| Crystal | Space group | Case | Functional | Magnetic moment [μ_B/atom] |
|---|---|---|---|---|
| CaNiO₂ | P4/mmm, #123 | at 12 GPa | hybrid DFT (HSE06) | 0.00 |
| Mn5CuGe2 | Amm2 | -2% uniaxial strain along [010] | DFT (r2SCAN) | 2.19 |